Calculated properties

Ge5SSe2Te2 in Cm, no. 8 by DFT (PBEsol) => computed Eg^dir 0.291 eV
ZrSi3C2Ge2 in Cmm2, no. 35, under 5 GPa pressure by r2SCAN meta-GGA => average volume per atom 15.6 A^3/atom